According to vdW-DF, CrRuTa2 (space group P4/mmm) has a N(E) within ~0.2 eV of E_F of 0.375 states/eV per atom and a mean Fermi speed of 3.735 10⁵ m/s.
At the GGA-PBEsol level, CuNiO2 (space group I4_122) (+2% biaxial strain parallel to (100)) shows a N(E) within ~0.2 eV of E_F of 0.676 states/eV per atom, an E(ε) − E(0) of 5.092 meV/atom and a half-trace of the in-plane stress tensor (compression negative) of 4.028 GPa.
At the r2SCAN+rVV10 level, MoSSe3V (space group P3m1) shows a N(E) within ~0.2 eV of E_F of 0.550 states/eV per atom.
At the OFR2 level, AgO6OsTa (space group P312) (-2% biaxial strain parallel to (0001)) shows a N(E) within ~0.2 eV of E_F of 0.338 states/eV per atom, a spin polarization near the Fermi level of 72.41 % and a largest local spin magnetic moment μ_spin of 1.349 Bohr magnetons.
At the N12 level, Cd4SSe2SnTe2 (space group C2/m) shows a N(E) within ~0.2 eV of E_F of 0.141 states/eV per atom.
According to rev-vdW-DF2, In2Ni3Se2 shandite has a N(E) within ~0.2 eV of E_F of 0.572 states/eV per atom.
At the HISS level, Cu2Pt3 (space group R-3m) shows a N(E) within ~0.2 eV of E_F of 0.413 states/eV per atom.
At the HSE level, InSnW6 (space group Pm-3) (lattice fixed to that of Nb6InSn) shows a N(E) within ~0.2 eV of E_F of 0.486 states/eV per atom.
According to r2SCAN-L, PtRu (space group P4/mmm) (strained +1.12% in shear between [001] and [100]) has a N(E) within ~0.2 eV of E_F of 1.467 states/eV per atom, a mean Fermi speed of 4.460 10⁵ m/s, an E(ε) − E(0) of 1.133 meV/atom and a tangential stress of 2.147 GPa.
According to r²SCAN, Pd3Al (space group Cmmm) (on the lattice of Ni3Al) has a N(E) within ~0.2 eV of E_F of 0.346 states/eV per atom.
According to OFR2, AgAu6Pt (space group I4/mmm) (+2.25% biaxial strain parallel to (110)) (remark: doubtful) has a N(E) within ~0.2 eV of E_F of 0.307 states/eV per atom.
According to r2SCAN+SOC, AuCu3Zn (space group C2/c) has a N(E) within ~0.2 eV of E_F of 0.274 states/eV per atom.